r²SCAN run on reduced-density amorphous InGaZnO4 (ρ = 4.75 g cm⁻³), O atom (bonded to 2 In and 1 Zn; to 3 In and 1 Zn without the defect; 3.05 Å from the defect) at interstitial H (charge -1; as a hydroxyl; nearest metals Ga at 2.4 Å, In at 2.5 Å, In at 2.6 Å, In at 2.8 Å and Ga at 3.0 Å) (remark: such values missed their lab check; a learned potential made the glass; it may ionize in a larger cell; metals trap two of the electrons, and in HSE06 such forms are almost never as stable as charge +1) finished: quadrupole coupling C_Q of ¹⁷O = 4.40 MHz, field-gradient asymmetry η = 0.77
r²SCAN run on a-In–Ga–Zn–O with cation ratio In:Ga:Zn = 1:1:4, O atom (bonded to 2 In and 1 Zn; 3.04 Å from the defect) at an O vacancy holding one H (charge -1; as H on metal; the missing O was bonded to 1 In and 2 Zn; nearest metals Zn at 1.9 Å, Zn at 1.9 Å, In at 2.5 Å, Zn at 3.0 Å and Ga at 3.1 Å) (remark: such values missed their lab check; a learned potential made the glass; metals trap two of the electrons, and in HSE06 such forms are almost never as stable as charge +1; includes a lasting rearrangement of the glass) finished: quadrupole coupling C_Q of ¹⁷O = 5.84 MHz, field-gradient asymmetry η = 0.73
HSE06 on r²SCAN geometries run on a-In–Ga–Zn–O with cation ratio In:Ga:Zn = 1:3:6, O atom (bonded to 1 Ga and 3 Zn; 2.73 Å from the defect) at an O vacancy holding one H (charge -1; as H on metal; the missing O was bonded to 1 In, 2 Ga and 1 Zn; nearest metals Ga at 1.7 Å, Ga at 1.7 Å, Zn at 1.9 Å, In at 2.6 Å and Ga at 3.2 Å) (remark: such values missed their lab check; a learned potential made the glass; metals trap two of the electrons, and in HSE06 such forms are almost never as stable as charge +1) finished: quadrupole coupling C_Q of ¹⁷O = -3.03 MHz
LAK on r²SCAN geometries run on am-Ga2O3, O atom (bonded to 3 Ga; 3.32 Å from the defect) at an O vacancy (charge +2; the missing O was bonded to 3 Ga; nearest metals Ga at 2.2 Å, Ga at 2.4 Å, Ga at 2.7 Å, Ga at 3.4 Å and Ga at 3.5 Å) (remark: such values missed their lab check; a learned potential made the glass) finished: quadrupole coupling C_Q of ¹⁷O = 3.12 MHz
HSE06 on r²SCAN geometries run on a-In–Ga–Zn–O with cation ratio In:Ga:Zn = 3:1:2, O atom (bonded to 1 In, 1 Ga and 1 Zn; 2.92 Å from the defect) at an O vacancy holding one H (charge +1; as H on metal; the missing O was bonded to 1 In and 3 Zn; nearest metals Zn at 2.0 Å, In at 2.1 Å, Zn at 2.4 Å, Zn at 2.5 Å and Zn at 3.4 Å) (remark: such values missed their lab check; a learned potential made the glass) finished: quadrupole coupling C_Q of ¹⁷O = 5.81 MHz
LAK on r²SCAN geometries run on amorphous In-Ga oxide (In:Ga = 1:1), O atom (bonded to 1 In and 3 Ga; 2.93 Å from the defect) at an O vacancy holding one H (charge -1; as H on metal; the missing O was bonded to 1 In and 2 Ga; nearest metals In at 1.5 Å, Ga at 1.7 Å, Ga at 2.7 Å, Ga at 3.5 Å and In at 3.7 Å) (remark: such values missed their lab check; a learned potential made the glass; metals trap two of the electrons, and in HSE06 such forms are almost never as stable as charge +1) finished: quadrupole coupling C_Q of ¹⁷O = 2.21 MHz
LAK on r²SCAN geometries run on a-In–Ga–Zn–O with cation ratio In:Ga:Zn = 1:1:2, O atom (bonded to 1 In and 2 Ga; 3.05 Å from the defect) at an O vacancy holding two H (charge +2; as one H on metal and a hydroxyl; the missing O was bonded to 1 In, 1 Ga and 2 Zn; nearest metals In at 2.0 Å, Zn at 2.2 Å, Zn at 2.4 Å, Ga at 2.6 Å and Zn at 3.5 Å) (remark: such values missed their lab check; a learned potential made the glass; includes a lasting rearrangement of the glass) finished: quadrupole coupling C_Q of ¹⁷O = 5.31 MHz
r²SCAN run on a-InGaO (In:Ga = 3:1), O atom (bonded to 2 In and 2 Ga; 3.33 Å from the defect) at an O vacancy (charge 0; the missing O was bonded to 3 In and 1 Ga; nearest metals Ga at 1.5 Å, In at 1.8 Å, In at 2.4 Å, In at 3.3 Å and Ga at 3.3 Å) (remark: such values missed their lab check; a learned potential made the glass; the sign means little, as η is near 1) finished: quadrupole coupling C_Q of ¹⁷O = -2.57 MHz, field-gradient asymmetry η = 0.92
HSE06 on r²SCAN geometries run on amorphous In-Zn oxide (In:Zn = 1:1), O atom (bonded to 1 In and 3 Zn at 1.93 to 2.10 Å), defect-free, quenched sample 1 (remark: such values missed their lab check; a learned potential made the glass) finished: quadrupole coupling C_Q of ¹⁷O = 1.67 MHz
HSE06 on r²SCAN geometries run on amorphous In-Zn oxide (In:Zn = 1:3), O atom (bonded to 1 In and 3 Zn; 2.84 Å from the defect) at an O vacancy holding two H (charge 0; as two H on metals; the missing O was bonded to 1 In and 3 Zn; nearest metals Zn at 1.9 Å, Zn at 2.1 Å, Zn at 2.2 Å, In at 2.3 Å and Zn at 3.0 Å) (remark: such values missed their lab check; a learned potential made the glass) finished: quadrupole coupling C_Q of ¹⁷O = -2.54 MHz
LAK on r²SCAN geometries run on a-In–Ga–Zn–O with cation ratio In:Ga:Zn = 2:2:1, O atom (bonded to 2 In and 2 Ga at 1.86 to 2.31 Å), defect-free, quenched sample 3 (remark: such values missed their lab check; a learned potential made the glass) finished: quadrupole coupling C_Q of ¹⁷O = 2.89 MHz
r²SCAN run on amorphous Ga-Zn oxide (Ga:Zn = 1:5), O atom (bonded to 1 Ga and 2 Zn; 2.78 Å from the defect) at interstitial H (charge -1; as H on metal; nearest metals Ga at 1.6 Å, Zn at 2.0 Å, Zn at 2.8 Å, Zn at 2.9 Å and Zn at 3.1 Å) (remark: such values missed their lab check; a learned potential made the glass; usually not the lowest form at this charge; includes a lasting rearrangement of the glass; the sign means little, as η is near 1) finished: quadrupole coupling C_Q of ¹⁷O = -3.63 MHz, field-gradient asymmetry η = 0.92
LAK on r²SCAN geometries run on a-In–Ga–Zn–O with cation ratio In:Ga:Zn = 2:1:3, O atom (bonded to 1 In, 1 Ga and 1 Zn; 3.37 Å from the defect) at an O vacancy (charge +2; the missing O was bonded to 2 In, 1 Ga and 1 Zn; nearest metals In at 2.4 Å, In at 2.5 Å, Zn at 2.6 Å, Ga at 2.8 Å and Zn at 2.9 Å) (remark: such values missed their lab check; a learned potential made the glass) finished: quadrupole coupling C_Q of ¹⁷O = 4.17 MHz
HSE06 on r²SCAN geometries run on a-InZnO (In:Zn = 1:5), O atom (bonded to 4 Zn; 3.64 Å from the defect) at interstitial H (charge -1; as a hydroxyl; nearest metals Zn at 2.4 Å, Zn at 2.5 Å, Zn at 2.5 Å, Zn at 2.5 Å and Zn at 2.6 Å) (remark: such values missed their lab check; a learned potential made the glass; it may ionize in a larger cell; metals trap two of the electrons, and in HSE06 such forms are almost never as stable as charge +1) finished: quadrupole coupling C_Q of ¹⁷O = 1.60 MHz
r²SCAN run on amorphous In-Ga-Zn oxide (In:Ga:Zn = 4:2:3), O atom (bonded to 1 In and 2 Ga at 1.88 to 2.18 Å), defect-free, quenched sample 2 (remark: such values missed their lab check; a learned potential made the glass) finished: quadrupole coupling C_Q of ¹⁷O = 5.40 MHz, field-gradient asymmetry η = 0.27
HSE06 on r²SCAN geometries run on a-In–Ga–Zn–O with cation ratio In:Ga:Zn = 1:3:2, O atom (bonded to 1 In and 2 Ga; to 1 In and 3 Ga without the defect; 3.88 Å from the defect) at interstitial H (charge -1; as a hydroxyl; nearest metals Ga at 2.3 Å, Zn at 2.5 Å, Ga at 2.8 Å, Zn at 2.8 Å and Ga at 2.9 Å) (remark: such values missed their lab check; a learned potential made the glass; metals trap two of the electrons, and in HSE06 such forms are almost never as stable as charge +1; the sign means little, as η is near 1) finished: quadrupole coupling C_Q of ¹⁷O = -1.68 MHz